Calculated properties

With DFT-HSE06, we obtain for a Si vacancy with added 4 H near the interface of SiO2 on the polar faces of 4H-SiC (0.7 Å into the 4H-SiC from interface 1, the Si face, (0001), of 4H-SiC against SiO2) (remark: one site in one model; shallow levels aren't counted) a q (stable for all E_F in the 4H-SiC gap) of 0.00 e.